First-principles data

Si5Ge7 (C2, monoclinic) | LDA (remark: doubtful: it includes the strain energy of another functional's geometry) | E_form 0.1 eV per atom
In5Ga2NAs6 (R3m) | PBEsol | E_form -0.1 eV per atom
In4Se3S (P-6m2, hexagonal) | LDA | E_form -0.5 eV per atom
AlYLu2O6 (R32) | MACE-MPA-0 (machine-learned potential) | E_form -3.4 eV per atom
CoCu2Al2 (Imm2, orthorhombic) | PBE | E_form -0.1 eV per atom
LiNbO3-type TiFeO3 | PBE | E_form -2.2 eV per atom [experiment: TiFeO3 (ilmenite, R-3): formation enthalpy -288.5 kcal/mol]
Nb4PtZn (C2/m) | PBE+rVV10L (remark: doubtful: it includes the strain energy of another functional's geometry) | E_form -0.1 eV per atom
BaCaO2 (P-6m2) | PBEsol | E_form -2.7 eV per atom
MgNiPCl (I-4m2, tetragonal) | r2SCAN (remark: doubtful: it includes the strain energy of another functional's geometry) | E_form -0.6 eV per atom
SrNbO3 (Imma) | PBEsol | E_form -3.0 eV per atom
MgGeN2 (R-3m, rhombohedral) | WC | E_form -0.6 eV per atom
CoTi2P2Cl2 (Cm) | r2SCAN (remark: doubtful: it includes the strain energy of another functional's geometry) | E_form -0.9 eV per atom
Fe4O5 (Cmcm, orthorhombic) | r2SCAN (remark: doubtful) | E_form -1.5 eV per atom
W3FeB8 (P3m1, trigonal) | PBE | E_form -0.3 eV per atom
YBiO2Te (I4mm, tetragonal) | LDA (remark: doubtful: it includes the strain energy of another functional's geometry) | E_form -2.1 eV per atom
ScGaO3 (R-3), R-3 order with 38% unlike pairs | PBEsol | E_form -2.8 eV per atom